First-principles data

Compound, Symmetry, Case, Method, Remark, Result
gaseous PH2(OEt), -, -, PBE0-D3(BJ), -, "dipole moment of the molecule, μ 1.90 D; orbital energy of the HOMO -7.44 eV; calculated HOMO-LUMO energy gap 7.11 eV; E_ZPVE 232.0 kJ/mol; entropy at 298 K and standard pressure 313 J/(mol K); harmonic frequency of the strongest IR band 2309 cm^-1"
o-Hf0.5Zr0.5O2(100) on a-SiO2, -, Zr atom (bonded to 7 O at 1.97 to 2.54 Å; 2.2 Å from the defect's centre; 1.3 Å into the orthorhombic Hf0.5Zr0.5O2 from the interface) at an O vacancy (charge +2; 0.4 Å into the orthorhombic Hf0.5Zr0.5O2 from the interface) in a stack, r2SCAN ΔSCF on HSE06 geometries, atoms' shifts narrowly missed their lab check; one small model of the interface; the alloy is an ordered stand-in; atoms move off their sites, XPS binding-energy shift of Zr 3d from the same atom's defect-free value 0.68 eV
"missing oxygen atom in amorphous In-Ga-Zn oxide with In, Ga and Zn in the atomic ratio 3:1:1", -, "structure 8, 168 atoms per cell, E_F = E_C, μ = ½E(O2)", HSE06 (relaxed in HSE06), a learned potential made the glass; not checked against measurements, "E_form,min + E_mig (long-range), charge +2 2.77 eV"
Hf adatom on free-standing monolayer 2H-WS2, -, -, HSE06 hybrid DFT, such values missed their lab check, (2+/+) charge transition level above the VBM -0.07 eV; (2+/+) charge transition level below the CBM 2.44 eV; ε(+2/+1) vs. vacuum -6.19 eV
organosilicate glass (SiCOH) with CH3/Si = 1 (Si22C22O33H66 model), -, "5 configurations, 143 atoms/cell", r2SCAN on r2SCAN+rVV10 geometries, the glass is a bond-switching model, calculated median Γ–Γ gap including band-tail levels 6.04 eV
unmodified HfO2(001) in the monoclinic phase, -, "ordered monolayer of the alcohol C8H18O (R-OH → RO* + H*, R = octyl, H* on a surface anion), molecules packed at 3.79 per nm², 1 to a cell", optB88-vdW on rev-vdW-DF2 geometries, not checked against measurements, energy change per molecule on reaction of the gas with the uncoated surface (negative if energy is released) -3.00 eV
the reaction Ti(N(CH3)2)2(NH2)Cl2* → Ti(N(CH3)2)2(HCl)(NH)Cl* on N/Ti-terminated TiN(100), -, -, harmonic transition-state theory on r2SCAN+rVV10//rev-vdW-DF2, "the same calculation in rev-vdW-DF2 missed its lab check on barriers; only an estimate, as no saddle converged", base-10 logarithm of the forward reaction rate constant in s⁻¹ at 200 °C -2.0; base-10 logarithm of the forward reaction rate constant in s⁻¹ at 300 °C 0.8; base-10 logarithm of the forward reaction rate constant in s⁻¹ at 400 °C 2.8; lg(k_rev/s⁻¹) at 300 °C 12.4
tetragonal LaCu4P3, P4/nmm, cell and coordinates from the r²SCAN meta-GGA, LAK, -, ⟨v_F⟩ 5.97 ×10⁵ m/s
"BuSH adsorbed on dried amorphous SiO2, with strained, exposed Si and 1.4 free OH per nm²", -, "non-dissociative adsorption, θ = 0.69 nm⁻²", rev-vdW-DF2//r2SCAN+rVV10, "the same calculation in r2SCAN+rVV10 missed its lab check; one small patch, and a learned potential made the glass; the surface is metastable, as it has a lower form", "electronic adsorption energy ΔE_ads, exothermic negative -1.13 eV"
"a free-standing (10-10) film of 6 cation layers cut from α (corundum, R-3c) Al2O3", -, "indexed on a 4.8 × 4.8 × 13.0 Å cell, bare", one-shot HSE06 on r2SCAN+rVV10 orbitals and geometries, this method missed its lab check; the k-mesh can miss a band edge, ionisation potential from the bulk valence band maximum averaged over the two faces 8.87 eV
InGaZnO4 in a low-density amorphous state at 4.75 g/cm³, -, "Zn atom (bonded to 3 O at 1.84 to 1.98 Å), quenched, defect-free, sample ID 5", r2SCAN with semicore states, such values missed their lab check; a learned potential made the glass, ⁶⁷Zn quadrupole coupling constant (C_Q) 50.4 MHz
planar-constrained hexagonal h-Zn0.67Mg0.33O doped with Y on 4.17% of cation sites and charge-balanced by 2.08% cation vacancies, -, "cell and ions relaxed to zero stress, single Zn29Mg16Y2O48 SQS cell", r2SCAN meta-GGA, not checked against measurements, energy relative to the wurtzite phase 29.4 meV per formula unit
clean InP(110) slab, -, "surface P atom (bonded to 3 In, and to F of the adsorbate; 0.4 Å below the adsorbate-free surface's top heavy atom) beside reacted XeF2 (split into Xe (with no bond to the surface), F (on P) and F (on In)), at a coverage of 0.68/nm²", r2SCAN+rVV10, other products may be lower, shortest P–In bond 2.56 Å; P-In bond length (max) 2.64 Å; interatomic distance of the P-F bond (substrate to adsorbate) 1.62 Å
an isolated pair of neutral C and Rh atoms, -, "lowest electronic state found, relative to the separate atoms", scalar-relativistic LDA, not checked against measurements, interaction energy ΔE_int at 0.45 Å 746.0 eV; interaction energy ΔE_int at 0.5 Å 553.0 eV; interaction energy ΔE_int at 0.6 Å 312.9 eV; interaction energy ΔE_int at 0.7 Å 172.6 eV; interaction energy ΔE_int at 0.8 Å 92.04 eV; interaction energy ΔE_int at 0.9 Å 47.32 eV
gaseous HN3, -, name: hydrazoic acid, PBE0-D3(BJ)//ωB97X-D3(BJ), -, vertical ionization energy 10.74 eV; IP_ad 10.66 eV
amorphous Si28B24N54C8H10 cell representing SiBCN with 8 at.% H, -, "one N2 molecule, at the bottleneck of one cell, ring of 5 Si, 2 B and 7 N atoms, centered 1.59 Å from the nearest atom of the unperturbed glass, shortest contact N–H 1.93 Å", r2SCAN on r2SCAN+rVV10 geometries, "not checked against measurements; the glass is a bond-switching model; for the intact gas, which may also react with the glass", "energy barrier for permeation from the gas phase to the highest saddle point on the most favourable path through the glass 1.57 eV; diffusion barrier (highest point on the lowest-barrier path through the glass, relative to the lowest-energy site) 1.69 eV"
monoclinic ZrO2, P21/c, "interstitial F next to interstitial H, charge -1, spin 1/2, about C1 symmetry, nucleus: Zr with 7 O at 2.05 to 2.28 Å, 5.74 Å from the atom with the most spin", HSE06 hybrid DFT, not checked against measurements; this charge is never the stable one, quadrupolar coupling constant of ⁹¹Zr -22.9 MHz; nuclear quadrupole coupling asymmetry η 0.05
gas-phase dissociation TaF5(NHMe2)⁺ (in loosely held pieces) → TaF4(NHMe2) + F⁺, -, -, ωB97M-V//ωB97X-D3(BJ), not checked against measurements, dissociation energy (T = 0 K) 14.44 eV
Y2C3, I-43d, r2SCAN structure, LAK + Boltzmann transport with a constant mean free path, the same calculation in r2SCAN missed its lab check, apparent Hall density at T = 295 K based on the magnitude of the average R_H 0.410 ×10²² cm⁻³; Hall mobility μ_H at 295 K per nanometer of mean free path 2.52 cm2/V·s
cubic HfN (hafnium(III) nitride), Fm-3m, H at a vacancy trap on the Hf sublattice, PBEsol on rescaled r2SCAN geometries, not checked against measurements, base-10 logarithm of the number of vacancies per host atom needed to bind half of the hydrogen atoms at 100 °C -8.6; base-10 logarithm of the number of vacancies per host atom needed to bind half of the hydrogen atoms at 400 °C -5.2; base-10 logarithm of the number of vacancies per host atom needed to bind half of the hydrogen atoms at 800 °C -3.7
the reaction CH2CHCH* → C2H2* + CH2* on Si-terminated IrSi(011) (axes b < a < c), -, -, harmonic transition-state theory on rev-vdW-DF2, this method missed its lab check on barriers, "base-10 logarithm of the forward reaction rate constant in s⁻¹ at 200 °C -2.2; base-10 logarithm of the forward reaction rate constant in s⁻¹ at 300 °C 0.5; base-10 logarithm of the forward reaction rate constant in s⁻¹ at 400 °C 2.4; log10 k_b (s⁻¹ per site, unit coverages) at 300 °C 5.4"
the gas-phase dissociative ionization e⁻ + CFBrI → CFBr + I⁺ + 2 e⁻, -, -, B2GP-PLYP-D3(BJ)//ωB97X-D3(BJ), not checked against measurements, thermochemical threshold E_th(0 K) 11.64 eV
an O vacancy near the interface of amorphous Al2O3 on amorphous SiO2, -, "5.4 Å into the amorphous Al2O3 from interface 2, at a site bonded to 2 Al", TASK, one site in one model; shallow levels aren't counted; a nearby site is lower; a lower state of another sort isn't counted; includes a wider rearrangement of the stack; a lower structure may be missing, most stable defect charge state with the Fermi energy at the amorphous Al2O3 valence-band edge 2 e; equilibrium charge state at E_F = E_C in a-Al2O3 0.00 e
two-atom system of uncharged Pt and Hg in free space, -, "lowest electronic state obtained, classical binary collision, repulsive part of the potential only, energy in the centre-of-mass frame", scalar-relativistic MP2, not checked against measurements, elastic momentum-transfer cross section Q_m at 100 eV 5.95 Å²; elastic momentum-transfer cross section Q_m at 300 eV 3.98 Å²
"hydrogen interstitial defect in a-In-Ga-O, In/Ga = 3/1", -, "180-atom cell, configuration 7", HISS + transition-state theory with r2SCAN prefactors, "a learned potential made the glass; the activation energy is too high, to judge by measurements; the highest saddle's energy is only estimated", "Arrhenius E_a of defect diffusivity D, charge +1, 100–400 °C 1.20 eV; log₁₀(D₀ / cm² s⁻¹) for charge state +1, 100–400 °C -1.4"
reaction between HF and Sc(OH)2(OScF2(H2O))(H2O) in water yielding ScF3(H2O) and Sc(OH)3(H2O), -, "in pure water, 1 M undissociated molecules, continuum solvation only", LC-ωPBE-D3(BJ)/SMD//B3LYP-D4, checked against only a few measurements; the continuum hydrates HF too weakly, free energy of reaction ΔG_r (T = 25 °C) -29.2 kJ/mol
wurtzite-structure AlN with 33.3% of its cation sites occupied by Lu, -, "ε = -3% (biaxial), (0001) film, Al32Lu16N48 SQS supercell, collective wurtzite-to-wurtzite inversion via the layered-hexagonal geometry", DFT-LDA, not checked against measurements, "energy barrier to polarisation reversal, ΔE_b 508.1 meV per formula unit; reaction energy of polarization switching, E_final − E_initial, without dopant rearrangement 3.1 meV per formula unit; spontaneous polarisation along c, taken as half the switched charge 127.5 μC/cm²"
multilayer MoSe2 with 4 layers in AbA–BcB–CbC–BcB registry, -, "site letters run upward through the stack, cations lowercase and anions uppercase", rev-vdW-DF2, not checked against measurements, average electrostatic potential at the atoms of layer 2 relative to those of layer 1 (layers numbered from the bottom) -42.8 mV; average electrostatic potential at the atoms of layer 3 relative to those of layer 2 (layers numbered from the bottom) -1.9 mV; average electrostatic potential at the atoms of layer 4 relative to those of layer 3 (layers numbered from the bottom) -9.7 mV
step in which adsorbed HCOOH and adsorbed O react to give adsorbed HCOO and adsorbed OH on Mo(111), -, -, harmonic transition-state theory on optB88-vdW//rev-vdW-DF2, the same calculation in rev-vdW-DF2 missed its lab check on barriers, "log10 of the forward reaction rate per site in s⁻¹ at unit coverages and 200 °C 12.9; log10 of the forward reaction rate per site in s⁻¹ at unit coverages and 300 °C 12.8; log10 of the forward reaction rate per site in s⁻¹ at unit coverages and 400 °C 12.7; log10 k_b (s⁻¹ per site, unit coverages) at 300 °C 8.3"
non-crystalline HfSiO4, -, "reaction Hf-O + H2 → Hf-H + H-O of one molecule with one Hf-O bond, attack at Hf 7-fold coordinated by O, leaving O 2-fold coordinated by Hf with a 122° bond angle, one 1.94 Å bond chosen for low TS and product energies", r2SCAN+rVV10, "barely checked against measurements; a learned potential made the glass; other bonds change too; probably about 0.2 eV too low, to judge by coupled cluster on molecules; the search is unsure in glasses with a metal; the attacked bond doesn't fully break", TS energy (relative to the isolated molecule and bare glass) 1.00 eV; E_TS − E(lowest state of the molecule beside the bond) 0.64 eV
Mo(NH2)Br3* → Mo(HBr)(NH)Br2* on the Mo/N-terminated β-Mo2N(001) surface, -, -, rev-vdW-DF2, this method missed its lab check, E_a from the adsorbed reactant 2.90 eV
atomic chlorine on the aluminum-terminated (100) facet of NiAl in the CsCl structure (one adatom per cell), -, slab supercell with a 131 Å² surface area per side, r2SCAN + Boltzmann transport, this method missed its lab check on pure metals, "fraction of drift momentum lost in surface scattering, 1 - p (0 if specular) 0.059; surface-scattering contribution to the resistivity–thickness product per surface, thick-film limit 0.67 μΩ cm nm; diffuse scattering cross section per defect 4.8 Å²; ρt (defective) − ρt (clean), scaled to an areal defect density of 1 nm⁻² 0.54 μΩ cm nm"